First-principles data

r²SCAN+U run on MnCrO3 (P-1) finished: theoretical density = 5.14 g/cm3